Computed values

## C11Si in Cm
HSE results
computed direct gap Eg,dir: 3.574 eV

## Li2ZrN2 in P-3m1, +1.5% uniaxial strain along [11-20]
GW (G₀W₀@PBE) results
computed direct gap Eg,dir: 3.332 eV

## Y3AlN4 in P-43m
PBE0 results
computed direct gap Eg,dir: 2.420 eV

## Li4AlGa3O8 in P1, -1.2% biaxial strain in the (001) plane
HSE06@PBE results
computed direct gap Eg,dir: 5.483 eV

## Pb2ZrSnO6 in Pmm2
LDA results
computed direct gap Eg,dir: 2.329 eV

## Cd2WGeO6 in R3
WC results
computed direct gap Eg,dir: 1.474 eV

## quartz-type BPO4
GGA-PBE results
computed direct gap Eg,dir: 7.622 eV

## α-LiAlO2 in R-3m
GGA-PBEsol results
computed direct gap Eg,dir: 6.491 eV